First-principles data

compound  symmetry  system  method  density of states N(E) averaged over approximately EF ± 0.4 eV [states/eV per atom]
cubic CuSbTe  P213  I_Te defect, 1 in 8  PBEsol  0.490
trigonal PtS2Se2Ta  P3m1  Nb_Ta defect, 1 in 4  vdW-DF-cx  0.319